{"compound": "trigonal Cu2Mg2Ba3Sb4", "space_group": "P-3m1", "system": "p-type conduction", "method": "HSE06 + spin-orbit coupling", "thermoelectric power at 600 K and a carrier density of 1e+18 cm⁻³ [uV/K]": 380, "thermoelectric power at 600 K and a carrier density of 1e+19 cm⁻³ [uV/K]": 207, "thermoelectric power at 600 K and a carrier density of 1e+20 cm⁻³ [uV/K]": 80}
{"compound": "α-lithium boronitride", "system": "conduction electrons", "method": "r2SCAN + spin-orbit coupling", "thermoelectric power at 600 K and a carrier density of 1e+18 cm⁻³ [uV/K]": -645, "thermoelectric power at 600 K and a carrier density of 1e+19 cm⁻³ [uV/K]": -447, "thermoelectric power at 600 K and a carrier density of 1e+20 cm⁻³ [uV/K]": -253, "thermoelectric power at 600 K and a carrier density of 1e+21 cm⁻³ [uV/K]": -93}
{"compound": "orthorhombic lanthanum polyphosphate", "space_group": "C222_1", "system": "p-type conduction", "method": "HSE06 + spin-orbit coupling", "thermoelectric power at 600 K and a carrier density of 1e+18 cm⁻³ [uV/K]": 771, "thermoelectric power at 600 K and a carrier density of 1e+19 cm⁻³ [uV/K]": 573, "thermoelectric power at 600 K and a carrier density of 1e+20 cm⁻³ [uV/K]": 374, "thermoelectric power at 600 K and a carrier density of 1e+21 cm⁻³ [uV/K]": 172}
{"compound": "HgAl2Se4", "space_group": "Fd-3m", "system": "holes", "method": "r2SCAN + spin-orbit coupling", "remark": "The undoped crystal's own electrons and holes change the coefficient by 10 μV/K or more up to 10¹⁸ per cm³ at 900 K, and the second set's often at heavier doping and lower temperature too. Those values hang on the gap, and on giving electrons and holes the same relaxation time. r2SCAN usually makes a gap too narrow. HSE06 gives these bands a gap of 1.27 eV", "thermoelectric power at 600 K and a carrier density of 1e+18 cm⁻³ [uV/K]": 694, "thermoelectric power at 600 K and a carrier density of 1e+19 cm⁻³ [uV/K]": 497, "thermoelectric power at 600 K and a carrier density of 1e+20 cm⁻³ [uV/K]": 302, "thermoelectric power at 600 K and a carrier density of 1e+21 cm⁻³ [uV/K]": 119}
{"compound": "orthorhombic ordered Cd0.2Zn0.8Te0.8Se0.2", "space_group": "Imm2", "system": "p-type conduction", "method": "r2SCAN + spin-orbit coupling", "thermoelectric power at 600 K and a carrier density of 1e+18 cm⁻³ [uV/K]": 553, "thermoelectric power at 600 K and a carrier density of 1e+19 cm⁻³ [uV/K]": 358, "thermoelectric power at 600 K and a carrier density of 1e+20 cm⁻³ [uV/K]": 180, "thermoelectric power at 600 K and a carrier density of 1e+21 cm⁻³ [uV/K]": 58}
{"compound": "Ba2MgSi2O7", "space_group": "P-421m", "system": "electrons", "method": "HSE06 + spin-orbit coupling", "thermoelectric power at 600 K and a carrier density of 1e+18 cm⁻³ [uV/K]": -487, "thermoelectric power at 600 K and a carrier density of 1e+19 cm⁻³ [uV/K]": -291, "thermoelectric power at 600 K and a carrier density of 1e+20 cm⁻³ [uV/K]": -120}
{"compound": "bismuthinite (bismuth sulphide)", "space_group": "Pnma", "system": "conduction electrons", "method": "r2SCAN + spin-orbit coupling", "remark": "The undoped crystal's own electrons and holes change the coefficient by 10 μV/K or more up to 10¹⁸ per cm³ at 900 K, and the second set's often at heavier doping and lower temperature too. Those values hang on the gap, and on giving electrons and holes the same relaxation time. r2SCAN usually makes a gap too narrow. HSE06 gives these bands a gap of 1.46 eV", "thermoelectric power at 600 K and a carrier density of 1e+18 cm⁻³ [uV/K]": -563, "thermoelectric power at 600 K and a carrier density of 1e+19 cm⁻³ [uV/K]": -365, "thermoelectric power at 600 K and a carrier density of 1e+20 cm⁻³ [uV/K]": -173, "thermoelectric power at 600 K and a carrier density of 1e+21 cm⁻³ [uV/K]": -48}
{"compound": "triclinic tetrasodium silicate", "space_group": "P-1", "system": "p-type conduction", "method": "HSE06 + spin-orbit coupling", "remark": "The holes are so heavy that they may hop rather than move in bands, which the calculation assumes", "thermoelectric power at 600 K and a carrier density of 1e+18 cm⁻³ [uV/K]": 882, "thermoelectric power at 600 K and a carrier density of 1e+19 cm⁻³ [uV/K]": 684, "thermoelectric power at 600 K and a carrier density of 1e+20 cm⁻³ [uV/K]": 486, "thermoelectric power at 600 K and a carrier density of 1e+21 cm⁻³ [uV/K]": 290}